Simulation summary

InGaZnO4 (amorphous, 6.9 surface OH per nm²), N atom (in C8H19N2OW; bonded to C and W) of the adsorbed product of the step O-W(NtBu)2(NMe2)* + H2O → O-W(NtBu)2(OH)* + HNMe2 (earlier: W(NtBu)2(NMe2)2 binds at O-H and loses NMe2 as HNMe2), coverage 0.86 × 10¹⁴ cm⁻²
functional: r2SCAN on r2SCAN+rVV10 geometries
remark: one small patch, and a learned potential made the glass; the surface is metastable, as it has a lower form; the product may have lower forms
ground-state partial charge on N from Bader analysis: -1.16 e
final-state partial charge on N from Bader analysis, including the charge of the core hole: -1.07 e
extra electrons in the adsorbate's Bader volumes with the core hole relative to the ground state (overestimate of charge transfer): 0.31

Ge(111), with one H on each top Ge atom, after replacing 2.4 H per nm² by Br, reaction H(surface) + 1/2 Br2(g) → Br(surface) + 1/2 H2(g), 1.25 nm² cell
functional: r2SCAN+rVV10
remark: this method missed its lab check on metals
mean energy change of the reaction on going from zero to this coverage: -1.45 eV

the aqueous cleavage of the Si-O bond of Si(CH3)(OH)2-OSiH3 (a cluster model of a low-k organosilicate) by water (helped by acetic acid), 3 further explicit waters, etchant at 1 mol/L, associative path
functional: ωB97M-V/SMD//B3LYP-D4
remark: this method missed its lab check; the change with temperature is unreliable
effective activation Gibbs energy at 80 °C (maximum rise above the lowest preceding minimum, reactants included): 106.3 kJ/mol
common logarithm of the transition-state theory (TST) rate per bond per second in 1 molar etchant at 80 °C: -2.8

second transition state in the aqueous cleavage of the Si-Si bond of SiF3-SiH2PH2 (a cluster model of phosphorus-doped silicon) by water, 3 further explicit waters, in pure water, associative path; at this point: Si-Si breaks and H transfer
functional: ωB97M-V/SMD//B3LYP-D4
bond order (Wiberg) of the Si–Si linkage to the departing fragment: 0.17
net atomic charge of the silicon centre from intrinsic atomic orbitals: 2.06 e
IAO charge q(Si) of the leaving atom: -0.18 e

the reaction CF3CHO* → CF3CO* + H* on Ir(111) precovered with 2.9 I per nm², 1.03 nm² cell
functional: optB88-vdW//rev-vdW-DF2
remark: the same calculation in rev-vdW-DF2 missed its lab check on clean surfaces' barriers; only an estimate, as no saddle converged
E_TS − E_IS, with the adsorbed reactant as initial state: 0.19 eV
reverse activation energy relative to the separately adsorbed products: 0.63 eV

AlN glass, reaction Al-N + CH3OH → Al-OCH3 + H-N of one molecule with one Al-N bond, at one 1.86 Å bond picked for a low transition state, with the attacked Al bonded to 4 N, and the leaving N to 4 Al at angles of 86°, 107° and 162° to the bond, in the product
functional: r2SCAN+rVV10
remark: a learned potential made the glass; other bonds change too; the molecule falls apart with no barrier; the attacked bond doesn't fully break
Al(attacked)–N(leaving) distance: 2.08 Å
Al···O separation of the attacked centre and the guest molecule's O: 2.00 Å
distance d(O–H) between the molecule's O and the H being transferred: 2.43 Å
d(N_leaving–H_transferred): 1.04 Å

HfZrO4 [Pc], Sc on Hf's site next to W on Hf's site, polar orthorhombic phase, Hf and Zr in alternate (001) planes, charge 0, spin 1/2, about C1 symmetry, nucleus: O with 1 W at 1.94 Å, 1 Hf at 2.23 Å and 1 Zr at 2.23 Å, 1.94 Å from the atom with the most spin
functional: DD-PBE0 on HSE06 geometries
isotropic part of the ¹⁷O hyperfine tensor: 0.23 MHz
uniaxial hyperfine constant b of the oxygen-17 nucleus (A∥ = a + 2b): -9.07 MHz
nuclear quadrupole coupling constant of ¹⁷O: 3.89 MHz
integrated spin magnetization in the atom's Voronoi volume: 0.060 electrons

α-quartz SiO2 [P3221], C on O's site next to interstitial Cu, net spin 1 μB at charge 0 and 0 μB at charge -1, in a metastable form at charge -1
functional: DD-r2SCAN + one-dimensional multiphonon theory with HSE06 coupling
remark: depends on where the coupling is taken; such values missed their lab check badly, and real capture can be far faster
electron trapping cross-section at 300 K, direct multiphonon mechanism, trap charge 0 before capture: 2.2e-22 cm²